crystal & case & functional & remark & Ru 3d5/2 binding energy (referenced to the Fermi level, calibrated to one measured line) [eV] & binding energy offset of the ruthenium 3d5/2 photoemission peak from the substrate's own peak [eV] & initial-state Ru 3d5/2 chemical shift referenced to the substrate signal [eV] & relaxation contribution to the Ru 3d5/2 chemical shift with respect to the substrate peak [eV] \\
\hline
pristine ruthenium (0001) substrate & surface Ru atom (bonded to 9 Ru, and to 2 C of the adsorbate; level with the adsorbate-free surface's top heavy atom) beside intact adsorbed benzotriazole, surface concentration Γ = 0.99 nm⁻² & r²SCAN ΔSCF on r²SCAN+rVV10 geometries & its lab check passed, but had no case like this & 279.67 & -0.33 & -0.35 & 0.02 \\